First-principles data

zinc telluride [P6₄22], -1.2% biaxial strain in the (11-20) plane | DFT (r2SCAN) | hole effective mass (harmonic mean over directions): 0.193 m₀ | strain energy per atom: 2.759 meV/atom | average in-plane stress (tensile positive): -1.382 GPa [measured: unstrained ZnTe (F-43m): hole mass = 0.6 m_e (300 K)]